First-principles data

Crystal, Case, Method, Remark, Result
hydroxylated monoclinic HfO₂(-111) slab with a terminal OH density of 2.3 nm⁻² and a bridging OH density of 2.3 nm⁻², "Mo(CO)6 adsorbed, 1.31 nm² cell, gas at 10 Pa", transition-state theory on rev-vdW-DF2//r2SCAN+rVV10, not checked against measurements, "log10 of the equilibrium fractional coverage by the intact molecule at 250 °C, ignoring reactions -8.4"
"TiN(111), with a full layer of O in the places of the next N, and H on one O in three", "reaction Ru(PhEt)(Et-chd) → C16H21Ru* + H* (by C-H scission; Ru(PhEt)(Et-chd) = (1-ethyl-1,4-cyclohexadiene)(ethylbenzene)ruthenium), 0.93 nm² cell", optB88-vdW//r2SCAN+rVV10, r2SCAN+rVV10 missed its lab check on barriers; crowded by its periodic images, "ETS − EIS, with the adsorbed state as initial state (IS) 3.08 eV; ΔE‡ relative to the separated reactants 1.48 eV"
clean (0001) surface of ruthenium, "(cyclopentadienyl)tris(dimethylamido)hafnium adsorbed on a full inhibitor layer of benzenethiol (bound by PhSH → C6H5S* + ½ H2; 1.9 per nm²), less one molecule per cell,, 1.57 nm² cell", transition-state theory on rev-vdW-DF2//r2SCAN+rVV10, "not checked against measurements; the inhibitors move aside, over an unknown barrier; with estimated vibrations", "Arrhenius activation energy for molecular desorption (250 °C) 1.60 eV; 150 °C rate constant for desorption as the intact molecule, as log10(k/s⁻¹) 4.8; 250 °C rate constant for desorption as the intact molecule, as log10(k/s⁻¹) 8.5; 350 °C rate constant for desorption as the intact molecule, as log10(k/s⁻¹) 10.9"
amorphous SiO₂ surface with an OH density of 4.1 nm⁻², "reaction O-H* + MoO2Cl2 → O-MoO2Cl* + HCl at a full inhibitor layer of (dimethylamino)dimethyl(octyl)silane (bound by SiMe2(nOct)(NMe2) + H* → SiC10H23* + C2H7N; 2.8 per nm²), 1.45 nm² cell", optB88-vdW//r2SCAN+rVV10, not checked against measurements; an unconfirmed saddle; one patch of a glass that a learned potential made; the slab has a lower form, "ΔE‡ relative to the separated reactants 1.54 eV; ETS − EIS, with the adsorbed state as initial state (IS) 2.38 eV"
bare Cu(111), "reaction HfCl4 → HfCl3* + Cl* at a full inhibitor layer of p-toluidine (bound by toluidine → C7H8N* + ½ H2; 4.0 per nm²), 1.48 nm² cell, gas at 10 Pa", transition-state theory on optB88-vdW//r2SCAN+rVV10, "not checked against measurements; from a constrained structure, not a true saddle; the inhibitors move aside, over an unknown barrier; the top may be a constrained point on the way into the layer; with estimated vibrations", "log k (base 10, k in s⁻¹) for the surface reaction from the adsorbed state at 250 °C 2.2"
clean (110) surface of tungsten, "reaction SiH3(NSi2H6) → SiH2(NSi2H6)* + H* at a full inhibitor layer of butanethiol (bound by BuSH → C4H9S* + ½ H2; 6.1 per nm²), less one molecule per cell,, 1.48 nm² cell, gas at 10 Pa", transition-state theory on r2SCAN+rVV10, "not checked against measurements; from a constrained structure, not a true saddle; other bonds change too; the reference layer relaxed to a lower form; the top may be a constrained point on the way into the layer; with estimated vibrations", "log10 of the net turnover frequency in s⁻¹ at 150 °C, neglecting competing reactions -1.0; log10 of the net turnover frequency in s⁻¹ at 250 °C, neglecting competing reactions -0.8; log10 of the net turnover frequency in s⁻¹ at 350 °C, neglecting competing reactions -0.7"
(110)-oriented Mo with a (2×1) superstructure of O in threefold hollows (one O per two surface Mo atoms), "MoO2Cl2 adsorbed on a full inhibitor layer of (dimethylamino)trimethylsilane (bound by SiMe3(NMe2) → SiC3H9* + C2H6N*; 1.1 per nm²), less one molecule per cell,, 1.82 nm² cell, gas at 10 Pa", transition-state theory on r2SCAN+rVV10, not checked against measurements; with estimated vibrations, "log10 of the equilibrium fractional coverage by the intact molecule at 400 °C, ignoring reactions 0.0"
amorphous Si₃N₄ with 4.3 NH₂ and 4.3 NH per 100 Å² of surface, "reaction N-[C6H12BO2]* + Hf(NMe2)4 → N-Hf(NMe2)3* + [C6H12BO2]NMe2 (Hf(NMe2)4 = tetrakis(dimethylamido)hafnium) at a full inhibitor layer of pinacolborane (bound by HBpin + H* → BC6H12O2* + H2; 1.7 per nm²), less one molecule per cell,, 1.16 nm² cell", rev-vdW-DF2//r2SCAN+rVV10, not checked against measurements; its edge-sharing tetrahedra may be unusually reactive; one patch of a glass that a learned potential made; the slab has a lower form, "ΔE‡ relative to the separated reactants 1.36 eV; reaction energy from the separated reactants to the adsorbed products 0.60 eV; reaction energy to the fully separated products, referenced to the separated reactants -0.49 eV"
amorphous Al₂O₃ surface with an OH density of 7.2 nm⁻², "Mo(CO)6 adsorbed on a full inhibitor layer of trimethoxy(phenyl)silane (bound by SiPh(OMe)3 + H* → SiC8H11O2* + CH4O; 1.8 per nm²), less one molecule per cell,, 1.11 nm² cell", optB88-vdW//r2SCAN+rVV10, not checked against measurements; one patch of a glass that a learned potential made; the slab has a lower form, molecular adsorption energy (negative if bound) -1.00 eV
amorphous WO₃ with 4.1 OH/nm² (model of the native oxide on W), "reaction O-H* + Mo(cht)(CO)3 → O-Mo(CO)3(cht·H)* (Mo(cht)(CO)3 = tricarbonyl(cycloheptatriene)molybdenum), 1.46 nm² cell, gas at 10 Pa", transition-state theory on r2SCAN+rVV10, "this method missed its lab check on sticking probabilities; a lower path may exist; one patch of a glass that a learned potential made; the product can fall back, so it assumes a further step that takes 1 s", "log10 of the net turnover frequency in s⁻¹ at 150 °C, neglecting competing reactions -2.1; log10 of the net turnover frequency in s⁻¹ at 250 °C, neglecting competing reactions -4.4; log10 of the net turnover frequency in s⁻¹ at 350 °C, neglecting competing reactions -6.2; log10 of the net turnover frequency in s⁻¹ at 450 °C, neglecting competing reactions -7.5"